crystal; space group; case; functional; DOS near E_F (about ±0.4 eV) [states/eV per atom]
LaScAgGa; F-43m; neutral Sc-on-La antisite, 32-atom cell; HSE12; 0.500